formula, space group, system, method, remark, result
Hf2NbAg intermetallic, "P4/mmm, tetragonal", "(110)-oriented surface, 4.8 Å thick film", HISS, doubtful: it includes the strain energy of another functional's geometry, surface energy 1.98 J/m2
Ca4AuGa3 intermetallic, "Pmm2, orthorhombic", "In_{Au}, 1 of 4 replaced", SevenNet-l3i5 (machine-learned potential), doubtful: it relaxed to a cell whose proportions differ from the given one's by over 8%, substitution energy 0.86 eV
Br2F3Tl5 (010) surface, "C2/m, monoclinic", 6.4 Å thick film, DFT (r2SCAN), -, electron affinity 3.16 eV
Sc2Fe3Ir intermetallic, "P6_3/mmc, hexagonal", "Mn_{Fe}, 1 of 18 replaced", DFT (r2SCAN), doubtful, lattice constant a 4.974 Å; lattice constant c 8.425 Å; mean distance from the doped site to its 12 nearest neighbours 2.767 Å; change in volume per atom 0.794 %
SrMoF6 (strontium molybdenum fluoride), "Fm-3m, cubic", "(110)-oriented surface, 9.2 Å thick film", hybrid DFT (HSE06), -, calculated band gap 0.19 eV
Y2ZnAl, Fm-3m, "(110) surface, 5.0 Å film", r2SCAN+D3(BJ)-ATM+SOC, -, surface energy 1.32 J/m2
AgAl6 intermetallic, "R-3m, rhombohedral", -, PET-MAD-S 1.6 (machine-learned potential), -, elastic constant C44 35.52 GPa; Poisson's ratio (Hill average) 0.322; longitudinal speed of sound in a polycrystal 5.886 km/s; transverse speed of sound in a polycrystal 3.017 km/s; elastic Debye temperature 398.3 K
HfTi2Al4, I4/mmm, "Pb substituting for Al, 1 in 16", MS2, doubtful: it includes the strain energy of another functional's geometry, substitution energy 0.98 eV
Co7Ni2Cu intermetallic, "P3m1, trigonal", -, DFT (r2SCAN), -, density of states within about 0.4 eV of the Fermi level 0.723 states/eV per atom; spin polarisation near the Fermi level -63.97 %; largest spin moment on one atom 1.857 μB
CdGeO6Te, "P312, trigonal", "N_{O}, 1 of 18 replaced", DFT (PBEsol), -, substitution energy 4.48 eV
LiRaFeF6, P312, -, DFT (PBEsol), -, calculated widest gap near the Fermi level 1.569 eV; calculated gap between filled and empty levels 1.569 eV
purple plague (AuAl2), Fm-3m, "Bi replacing Al, 1 out of 32", DFT (r2SCAN), doubtful, substitution energy 1.74 eV